Computed values

- siderite (FeCO3) (space group R-3c), N substituting for O, 4.17% N: DFT-HSE06 total spin magnetic moment of the cell 33 Bohr magnetons, highest spin magnetic moment among all atomic sites 3.658 Bohr magnetons